First-principles data

formula	symmetry	case	functional	result
CrB-type CaSi	Cmcm	(001) surface, 5.8 Å film	PET-OMAD-S (machine-learned potential)	surface energy 0.95 J/m²
Si3Ge	P-4m2	-	DFT (LDA)	shear modulus (Hill average) 63.89 GPa; Young's modulus (Hill average) 155.4 GPa; energy of mixing from Si and Ge in the Fd-3m structure 10.13 meV/atom; Poisson's ratio (Hill average) 0.216; longitudinal speed of sound in a polycrystal 7.374 km/s; transverse speed of sound in a polycrystal 4.436 km/s
CuCrGe2O6	R3	Ti substituting for Cr, 1 in 4	DFT-PBE	net spin moment of the cell 10 μB; largest spin moment on one atom 2.564 μB
CdHgTe2(11-20) slab	R3m	d_slab = 4.7 Å	DFT-HSE06	calculated band gap 2.28 eV